Computed values

Compound, System, Method, Remark, Standard Gibbs energy change at 25 °C [kJ mol⁻¹]
"aqueous conversion of [Cu(C4H5NO4)(H2O)2] (square pyramidal, doublet, ligand bound by 1 amine N and 2 carboxyl O) to [Cu(C4H5NO4)(H2O)4] (octahedral, doublet, ligand bound by 1 amine N and 1 carboxyl O)", "balanced by liquid water; ligand, in any protonation state: L-aspartate", r2SCAN-D4/SMD//B3LYP-D4 with no outer waters, not checked against measurements, -0.9
"aqueous conversion of [Ti(H2PO4)(H3PO4)(OH)(H2O)3]²⁺ (octahedral, singlet, ligand bound by 2 phosphoryl O, protonated at phosphoryl O ×5) to [Ti(H3PO4)2(OH)2(H2O)2]²⁺ (octahedral, singlet, ligand bound by 2 phosphoryl O, protonated at phosphoryl O ×6)", "balanced by liquid water; ligand, in any protonation state: phosphate", ωB97M-V/SMD//B3LYP-D4 with no outer waters, not checked against measurements, 15.1
"aqueous conversion of [Mn(C3H4N2)2(H2O)4]²⁺ (octahedral, sextet, ligand bound by 2 ring N, protonated at ring N ×2) to [Mn(C3H4N2)2(H2O)5]²⁺ (pentagonal bipyramidal, sextet, ligand bound by 2 ring N, protonated at ring N ×2)", "balanced by liquid water; ligand, in any protonation state: imidazole", PBE0-D3(BJ)/SMD//B3LYP-D4 with no outer waters, not checked against measurements, 24.4
"aqueous conversion of [Pb(C2H7NO)2(H2O)]²⁺ (roughly square pyramidal, singlet, ligand bound by 2 alcohol OH and 2 amine N, protonated at coordinated alcohol O ×2) to [Pb(C2H7NO)2(H2O)2]²⁺ (square pyramidal, singlet, ligand bound by 1 alcohol OH and 2 amine N, protonated at alcohol O and coordinated alcohol O)", "balanced by liquid water; ligand, in any protonation state: ethanolamine", PBE0-D3(BJ)/SMD//B3LYP-D4 with no outer waters, not checked against measurements, 17.3